We ran r2SCAN+rVV10 on AsBBa3S7 [Pnma] and found that its electron occupation of the 5p subshell per barium atom is 6.0, its occupied Ba 5p band centre relative to the VBM is -12.11 eV, its electron occupation of the 2p subshell per boron atom is 2.3, its electron occupation of the 4s subshell per arsenic atom is 1.4, its occupied As 4s band centre relative to the VBM is -13.26 eV and its electron occupation of the 4p subshell per arsenic atom is 2.8.

We ran r2SCAN on Cu2GaSrZn [Imm2] and found that its electron occupation of the 4p subshell per gallium atom is 3.1 and its band center ε_4p − EF of occupied Ga states is -2.43 eV.

When Ag6Al6Y [Immm] is calculated with r2SCAN, the electron occupation of the 4d subshell per yttrium atom is 2.3, the band center ε_4d − EF of occupied Y states is -2.43 eV, the electron occupation of the 4d subshell per silver atom is 9.8, the band center ε_4d − EF of occupied Ag states is -5.79 eV, the electron occupation of the 3p subshell per aluminum atom is 2.6 and the band center ε_3p − EF of occupied Al states is -4.12 eV.

When AuScTe2 [P21/c] is calculated with r2SCAN+rVV10, the electron occupation of the 5p subshell per tellurium atom is 4.5 and the occupied Te 5p band centre relative to the VBM is -2.49 eV.

When La2Pt2Zn [P4/mbm] is calculated with r2SCAN, the electron occupation of the 5d subshell per lanthanum atom is 2.3, the band center ε_5d − EF of occupied La states is -2.77 eV, the electron occupation of the 4f subshell per lanthanum atom is 0.2, the band center ε_4f − EF of occupied La states is -2.42 eV, the electron occupation of the 5d subshell per platinum atom is 9.0 and the band center ε_5d − EF of occupied Pt states is -3.38 eV.

We ran r2SCAN+rVV10 on BiPmRb2S4 [P2/m] and found that its electron occupation of the 4p subshell per rubidium atom is 6.0, its occupied Rb 4p band centre relative to the VBM is -10.34 eV, its electron occupation of the 5d subshell per promethium atom is 1.8, its electron occupation of the 6s subshell per bismuth atom is 2.0, its occupied Bi 6s band centre relative to the VBM is -9.53 eV and its electron occupation of the 6p subshell per bismuth atom is 2.1.

When AsSbSc4Te2 [P2/m] is calculated with r2SCAN, the electron occupation of the 3d subshell per scandium atom is 1.9, the band center ε_3d − EF of occupied Sc states is -2.81 eV, the electron occupation of the 5s subshell per antimony atom is 1.6, the band center ε_5s − EF of occupied Sb states is -10.09 eV, the electron occupation of the 5p subshell per antimony atom is 4.0 and the band center ε_5p − EF of occupied Sb states is -3.13 eV.

When Cu2Ga2NiPdTi2 [P-4m2] is calculated with r2SCAN, the electron occupation of the 3d subshell per titanium atom is 2.9, the band center ε_3d − EF of occupied Ti states is -2.17 eV, the electron occupation of the 3d subshell per nickel atom is 8.8, the band center ε_3d − EF of occupied Ni states is -2.19 eV, the electron occupation of the 4d subshell per palladium atom is 9.2 and the band center ε_4d − EF of occupied Pd states is -3.99 eV.

We ran r2SCAN on Ga4HfSc3 [Pmma] and found that its electron occupation of the 3d subshell per scandium atom is 1.9, its band center ε_3d − EF of occupied Sc states is -1.98 eV, its electron occupation of the 5d subshell per hafnium atom is 3.2, its band center ε_5d − EF of occupied Hf states is -2.23 eV, its electron occupation of the 4s subshell per gallium atom is 1.2 and its band center ε_4s − EF of occupied Ga states is -6.85 eV.

When Ba2LuUO6 [Fm-3m] is calculated with r2SCAN+U, the electron occupation of the 6d subshell per uranium atom is 1.7, the occupied U 6d band centre relative to the VBM is -4.03 eV, the electron occupation of the 5f subshell per uranium atom is 2.6, the occupied U 5f band centre relative to the VBM is -1.68 eV, the electron occupation of the 2p subshell per oxygen atom is 4.9 and the occupied O 2p band centre relative to the VBM is -3.00 eV.

When LaSi3Y [Cmcm] is calculated with r2SCAN, the electron occupation of the 5d subshell per lanthanum atom is 2.3, the band center ε_5d − EF of occupied La states is -2.63 eV, the electron occupation of the 4f subshell per lanthanum atom is 0.2, the band center ε_4f − EF of occupied La states is -1.51 eV, the electron occupation of the 4d subshell per yttrium atom is 2.2 and the band center ε_4d − EF of occupied Y states is -2.10 eV.

When CoIr2 [I4/mmm] is calculated with r2SCAN, the electron occupation of the 3d subshell per cobalt atom is 7.6, the band center ε_3d − EF of occupied Co states is -2.78 eV, the electron occupation of the 5d subshell per iridium atom is 7.9 and the band center ε_5d − EF of occupied Ir states is -3.78 eV.